Computed values

compound; symmetry; theory; lowest Γ-point phonon frequency excluding acoustic modes (imaginary reported as negative) [1/cm]
Ca2Mg3Si; R-3m; PET-OMAD-S (machine-learned potential); 101.9